Within LDA, lanthanum-doped Hf<sub>0.5</sub>Zr<sub>0.5</sub>O<sub>2</sub> in the polar Pca2_1 phase, La on 6.25% of cation sites with compensating V_O on 1.56% of O sites ((001)-oriented film at -2% epitaxial strain, biaxial, one Hf<sub>15</sub>Zr<sub>15</sub>La<sub>2</sub>O<sub>63</sub> special quasirandom structure, uniform switching through the Pbcm phase, oxygen ions passing through the cation planes) (remark: the same calculation in r2SCAN+rVV10 missed its lab check; real films switch at far lower fields) is found to have an intrinsic coercive field for forward switching, from the steepest slope of the energy path of 19.0 MV/cm and an E<sub>c</sub>,int from the path's maximum slope, backward direction of 17.3 MV/cm.

samarium-doped HfO<sub>2</sub> in the polar Pca2_1 phase, Sm on 12.5% of cation sites with compensating V_O on 3.12% of O sites (no applied stress, one quasirandom Hf<sub>28</sub>Sm<sub>4</sub>O<sub>62</sub> supercell, single-domain homogeneous reversal, Pbcm-mediated, O crossing from one side of the cation planes to the other) was studied in r2SCAN+rVV10 (remark: this method missed its lab check; real films switch at far lower fields), where its intrinsic coercive field for forward switching, from the steepest slope of the energy path equals 21.1 MV/cm and its E<sub>c</sub>,int from the path's maximum slope, backward direction equals 32.6 MV/cm.

polar orthorhombic (Pca21) Hf0.5Zr0.5O2 with Sc on 6.25% of the cation sites and compensating vacancies on 1.56% of the O sites ((111) film at -2% biaxial strain, one quasi-random Hf15Zr15Sc2O63 cell, uniform polarization reversal through the tetragonal structure) was studied in PBEsol (remark: the same calculation in r2SCAN+rVV10 missed its lab check; real films switch at far lower fields), where its intrinsic coercive field for forward switching, from the steepest slope of the energy path equals 10.0 MV/cm and its E<sub>c</sub>,int from the path's maximum slope, backward direction equals 8.8 MV/cm.

HfO<sub>2</sub>:Ce (Pca2₁, Ce on 6.25% of cation sites) ((111) layer under equibiaxial strain of 0%, one Hf<sub>30</sub>Ce<sub>2</sub>O<sub>64</sub> special quasi-random cell, domain-wall-free switching with interchange of spacer and polar sublayers) was studied in PBEsol (remark: the same calculation in r2SCAN+rVV10 missed its lab check; another path to the same state is lower; real films switch at far lower fields), where its intrinsic coercive field for forward switching, from the steepest slope of the energy path equals 14.8 MV/cm and its E<sub>c</sub>,int from the path's maximum slope, backward direction equals 14.9 MV/cm.

Within LDA, Hf<sub>0.5</sub>Zr<sub>0.5</sub>O<sub>2</sub>:Si (Pca2₁, Si on 6.25% of cation sites) (0% biaxially strained (111) film, disorder represented by a single Hf<sub>15</sub>Zr<sub>15</sub>Si<sub>2</sub>O<sub>64</sub> SQS, concerted polarization flip along the tetragonal pathway) (remark: the same calculation in r2SCAN+rVV10 missed its lab check; the tetragonal structure is distorted; real films switch at far lower fields) is found to have an intrinsic coercive field for forward switching, from the steepest slope of the energy path of 25.6 MV/cm and an E<sub>c</sub>,int from the path's maximum slope, backward direction of 9.2 MV/cm.

polar orthorhombic (Pca21) Hf0.5Zr0.5O2 with Ti on 6.25% of the cation sites ((111) film at -3% biaxial strain, one quasi-random Hf15Zr15Ti2O64 cell, uniform polarization reversal with oxygen crossing the cation planes, through Pbcm) was studied in PBEsol (remark: the same calculation in r2SCAN+rVV10 missed its lab check; real films switch at far lower fields), where its intrinsic coercive field for forward switching, from the steepest slope of the energy path equals 14.7 MV/cm and its E<sub>c</sub>,int from the path's maximum slope, backward direction equals 13.5 MV/cm.

polar orthorhombic (Pca21) ZrO<sub>2</sub> with Al on 3.12% of the cation sites and F on 1.56% of the anion sites (no applied stress, one quasirandom Zr<sub>31</sub>AlO<sub>63</sub>F supercell, single-domain homogeneous reversal, Pbcm-mediated, O crossing from one side of the cation planes to the other) was studied in r2SCAN (remark: the same calculation in r2SCAN+rVV10 missed its lab check; real films switch at far lower fields), where its intrinsic coercive field for forward switching, from the steepest slope of the energy path equals 13.2 MV/cm and its E<sub>c</sub>,int from the path's maximum slope, backward direction equals 13.2 MV/cm.

Within LDA, polar orthorhombic (Pca21) ZrO2 with Y on 6.25% of the cation sites and Nb on 6.25% of the cation sites (stress-free, one quasi-random Zr28Y2Nb2O64 cell, uniform polarization reversal with the polar and spacer layers swapping roles) (remark: the same calculation in r2SCAN+rVV10 missed its lab check; real films switch at far lower fields) is found to have an intrinsic coercive field for forward switching, from the steepest slope of the energy path of 8.8 MV/cm and an E<sub>c</sub>,int from the path's maximum slope, backward direction of 10.0 MV/cm.

polar orthorhombic (Pca21) ZrO<sub>2</sub> with Ga on 12.5% of the cation sites and F on 6.25% of the anion sites (cell relaxed to zero stress, single Zr<sub>28</sub>Ga<sub>4</sub>O<sub>60</sub>F<sub>4</sub> SQS, all units switched together via the tetragonal structure) was studied in r2SCAN+rVV10 (remark: this method missed its lab check; real films switch at far lower fields), where its intrinsic coercive field for forward switching, from the steepest slope of the energy path equals 8.1 MV/cm and its E<sub>c</sub>,int from the path's maximum slope, backward direction equals 4.7 MV/cm.

Within LDA, polar orthorhombic (Pca21) Hf0.5Zr0.5O2 with La on 12.5% of the cation sites and compensating vacancies on 3.12% of the O sites (stress-free, one quasi-random Hf14Zr14La4O62 cell, uniform polarization reversal with oxygen crossing the cation planes, through Pbcm) (remark: the same calculation in r2SCAN+rVV10 missed its lab check; includes an atom's hop to another site; real films switch at far lower fields) is found to have an intrinsic coercive field for forward switching, from the steepest slope of the energy path of 16.2 MV/cm and an E<sub>c</sub>,int from the path's maximum slope, backward direction of 31.6 MV/cm.

wurtzite Al<sub>0.67</sub>Sc<sub>0.33</sub>N alloyed with B at 16.7% of the cation sites (ε = +1% (biaxial), (0001) film, Al<sub>24</sub>Sc<sub>16</sub>B<sub>8</sub>N<sub>48</sub> SQS supercell, collective wurtzite-to-wurtzite inversion via the layered-hexagonal geometry) was studied in r2SCAN (remark: the same calculation in r2SCAN+rVV10 missed its lab check; real films switch at far lower fields), where its intrinsic coercive field for forward switching, from the steepest slope of the energy path equals 37.4 MV/cm and its E<sub>c</sub>,int from the path's maximum slope, backward direction equals 24.6 MV/cm.

Within r2SCAN+rVV10, wurtzite Al<sub>0.67</sub>Sc<sub>0.33</sub>N alloyed with In at 16.7% of the cation sites (zero stress, single Al<sub>24</sub>Sc<sub>16</sub>In<sub>8</sub>N<sub>48</sub> SQS, homogeneous polarization switching via the nonpolar h-BN-like phase) (remark: this method missed its lab check; real films switch at far lower fields) is found to have an intrinsic coercive field for forward switching, from the steepest slope of the energy path of 15.4 MV/cm and an E<sub>c</sub>,int from the path's maximum slope, backward direction of 15.7 MV/cm.

polar orthorhombic (Pca21) HfO<sub>2</sub> with Ta on 12.5% of the cation sites and N on 6.25% of the anion sites (zero stress, single Hf<sub>28</sub>Ta<sub>4</sub>O<sub>60</sub>N<sub>4</sub> SQS cell, homogeneous polarization switching with polar and spacer layers interchanged) was studied in r2SCAN (remark: the same calculation in r2SCAN+rVV10 missed its lab check; real films switch at far lower fields), where its intrinsic coercive field for forward switching, from the steepest slope of the energy path equals 19.3 MV/cm and its E<sub>c</sub>,int from the path's maximum slope, backward direction equals 17.6 MV/cm.

Within r2SCAN+rVV10, orthorhombic Pca2₁ HfO<sub>2</sub> (coherent (nucleation-free) switching via the tetragonal phase, (011) film, 0% biaxial strain) (remark: this method missed its lab check; real films switch at far lower fields) is found to have an intrinsic coercive field for forward switching, from the steepest slope of the energy path of 19.1 MV/cm and an E<sub>c</sub>,int from the path's maximum slope, backward direction of 19.1 MV/cm.

polar orthorhombic (Pca21) HfO<sub>2</sub> with Nb on 3.12% of the cation sites and N on 1.56% of the anion sites (no applied stress, one quasirandom Hf<sub>31</sub>NbO<sub>63</sub>N supercell, single-domain homogeneous reversal, Pbcm-mediated, O crossing from one side of the cation planes to the other) was studied in r2SCAN (remark: the same calculation in r2SCAN+rVV10 missed its lab check; real films switch at far lower fields), where its intrinsic coercive field for forward switching, from the steepest slope of the energy path equals 20.2 MV/cm and its E<sub>c</sub>,int from the path's maximum slope, backward direction equals 19.9 MV/cm.

Within r2SCAN+rVV10, lead-doped ZrO<sub>2</sub> in the polar Pca2_1 phase, Pb on 3.12% of cation sites with compensating V_O on 1.56% of O sites (zero stress, single Zr<sub>31</sub>PbO<sub>63</sub> SQS cell, homogeneous polarization switching with polar and spacer layers interchanged) (remark: this method missed its lab check; real films switch at far lower fields) is found to have an intrinsic coercive field for forward switching, from the steepest slope of the energy path of 9.7 MV/cm and an E<sub>c</sub>,int from the path's maximum slope, backward direction of 7.2 MV/cm.